formula	theory	result
AlCl2I on η2-CuAl(001), Al/Cu termination, axes chosen so that b < c < a	rev-vdW-DF2	shortest bond from adsorbate Al to surface Cu 2.34 Å; shortest bond from adsorbate Al to surface Al 3.06 Å; shortest bond from adsorbate Cl to surface Al 2.40 Å; Al-Cl bond length within the adsorbate 2.32 Å; Al-I bond length within the adsorbate 2.52 Å
AlH adsorbed on Al/Cu-terminated θ-CuAl2 (101) slab	rev-vdW-DF2	shortest bond from adsorbate Al to surface Cu 2.52 Å; shortest bond from adsorbate Al to surface Al 2.77 Å; Al-H bond length within the adsorbate 1.60 Å